Crystal, Space group, Theory, Remark, Calculated minimum direct energy gap [eV]
CsCuF6, "R-3, No. 148", HSE06, doubtful: the cell may not be fully relaxed, 2.977